Computed values

formula	space group	method	number of electrons in occupied 2p states per F atom	DOS-weighted average of E − E_VBM over occupied F 2p states [eV]
Cl4 F1 Pa1	I4/m	r2SCAN+rVV10	5.4	-4.77